{"formula": "perovskite SrSnO3", "case": "stress-free, space group Pnma, pseudocubic axes a ≤ b ≤ c, single domain at 0 K and fixed strain", "xc": "PBEsol", "static dielectric tensor component ε_aa": 18.0, "static dielectric constant along b": 16.7, "c-axis static dielectric constant": 16.7}
{"formula": "layered Ruddlesden-Popper perovskite Ca3Hf2O7", "case": "stress-free, space group Cmc21, the ideal Ruddlesden-Popper cell's axes a ≤ b, single domain at 0 K and fixed strain", "xc": "PBEsol", "remark": "not checked against measurements", "static dielectric tensor component ε_aa": 23.0, "static dielectric constant along b": 23.0, "c-axis static dielectric constant": 19.7}
{"formula": "perovskite BiAlO3", "case": "stress-free, space group R3c, pseudocubic axes a ≤ b ≤ c, single domain at 0 K and fixed strain", "xc": "r²SCAN+rVV10 with PBEsol's Born charges and ε∞", "remark": "not checked against measurements; the cell is polar, so this may be a frozen ferroelectric's response", "static dielectric tensor component ε_aa": 53.8, "static dielectric constant along b": 53.8, "c-axis static dielectric constant": 53.8}
{"formula": "SnO2 with a rutile-type crystal structure", "case": "stress-free, space group P42/mnm, the ideal rutile cell's axes a ≤ b, single domain at 0 K and fixed strain", "xc": "r²SCAN+rVV10 with PBEsol's Born charges and ε∞", "remark": "this method missed its lab check", "static dielectric tensor component ε_aa": 12.3, "static dielectric constant along b": 12.3, "c-axis static dielectric constant": 10.0}
{"formula": "B1 SrO", "case": "stress-free, space group Fm-3m, pseudocubic axes a ≤ b ≤ c, single domain at 0 K and fixed strain", "xc": "PBEsol", "remark": "this method missed its lab check", "static dielectric tensor component ε_aa": 19.7, "static dielectric constant along b": 19.7, "c-axis static dielectric constant": 19.7}
{"formula": "TiO2 with a rutile-type crystal structure", "case": "stress-free, space group P42/mnm, the ideal rutile cell's axes a ≤ b, single domain at 0 K and fixed strain", "xc": "r²SCAN+rVV10 with PBEsol's Born charges and ε∞", "remark": "this method missed its lab check; functionals disagree over twofold along one direction; undoped rutile TiO2 comes out much too soft", "static dielectric tensor component ε_aa": 271, "static dielectric constant along b": 271, "c-axis static dielectric constant": 440}
{"formula": "LaYO3 perovskite", "case": "fully relaxed Pnma, axes a_pc ≤ b_pc ≤ c_pc, single-domain response at 0 K and constant strain", "xc": "r²SCAN+rVV10 with its own Born charges and ε∞", "static dielectric tensor component ε_aa": 29.3, "static dielectric constant along b": 29.3, "c-axis static dielectric constant": 53.8}
{"formula": "SrTiO3 perovskite with 1 Ti on Sr sites and 1 strontium vacancy per 4 f.u.", "case": "stress-free P1 cell, most stable ordering found, pseudocubic frame with a ≤ b ≤ c, single-domain state at 0 K, strain held fixed", "xc": "r²SCAN+rVV10 with its own Born charges and ε∞", "remark": "this method missed its lab check; omits the quantum motion that keeps real SrTiO3 non-polar", "static dielectric tensor component ε_aa": 25.0, "static dielectric constant along b": 30.4, "c-axis static dielectric constant": 15.3}
{"formula": "PrScO3 perovskite", "case": "fully relaxed Pnma, axes a_pc ≤ b_pc ≤ c_pc, single-domain response at 0 K and constant strain", "xc": "r²SCAN+rVV10 with its own Born charges and ε∞", "static dielectric tensor component ε_aa": 23.2, "static dielectric constant along b": 23.4, "c-axis static dielectric constant": 23.4}
{"formula": "layered Ruddlesden-Popper perovskite Ba3Hf2O7", "case": "(001)-oriented film under 0% biaxial strain, space group I4/mmm, axes of the ideal Ruddlesden-Popper cell with a ≤ b, single domain, 0 K, constant strain", "xc": "r²SCAN+rVV10 with its own Born charges and ε∞", "remark": "not checked against measurements", "static dielectric tensor component ε_aa": 30.6, "static dielectric constant along b": 30.6, "c-axis static dielectric constant": 20.2}
{"formula": "layered Ruddlesden-Popper perovskite Sr3Sn2O7", "case": "stress-free, space group Cmc21, the ideal Ruddlesden-Popper cell's axes a ≤ b, single domain at 0 K and fixed strain", "xc": "PBEsol", "remark": "not checked against measurements", "static dielectric tensor component ε_aa": 17.7, "static dielectric constant along b": 17.7, "c-axis static dielectric constant": 13.2}
{"formula": "DyAlO3 perovskite", "case": "fully relaxed Pnma, axes a_pc ≤ b_pc ≤ c_pc, single-domain response at 0 K and constant strain", "xc": "LDA", "static dielectric tensor component ε_aa": 15.3, "static dielectric constant along b": 16.0, "c-axis static dielectric constant": 16.0}